{"formula": "ZnO", "case": "Ir_Zn center, charge +1, spin 1, about Cs symmetry, nucleus: Zn with 4 O at 1.96 to 1.97 Å, 3.43 Å from the atom with the most spin, mean of 2 alike", "xc": "DFT-HSE06", "remark": "the isotropic part lacks core polarization", "isotropic hyperfine coupling constant of ⁶⁷Zn [MHz]": 2.31, "⁶⁷Zn anisotropic hyperfine constant b (A∥ = a + 2b) [MHz]": 0.39}